Calculated properties

[r²SCAN] Cr3Ga/BP(001) stack: specific interfacial energy = 1.94 J/m^2
[r²SCAN+rVV10] LiPb(10-11) [R-3m]/Ba2ZrS4(001) [I4/mmm] (remark: this method failed a lab check: work of separation): interface separation energy = 0.87 J/m^2